At the transition-state theory on rev-vdW-DF2//r²SCAN+rVV10 level, the reaction Ru(tmm)(CO)3 → Ru(tmm)(CO)2* + CO* (Ru(tmm)(CO)3 = tricarbonyl(trimethylenemethane)ruthenium) at a full inhibitor layer of ethanol (bound by EtOH → C2H5O* + ½ H2; 6.7 per nm²) on TiN(100) (clean surface) (10 Pa gas pressure, 1.78 nm² cell) (remark: not checked against measurements; with estimated vibrations) shows a log10 of the reverse rate constant in s⁻¹ (250 °C) of 0.4.